## Sb2SnTe3Se2 (P1)
HSE06+D3 results
alloy formation enthalpy from the P1 parent compounds Sb2SnSe5 and Sb2SnTe5: -6.736 meV/atom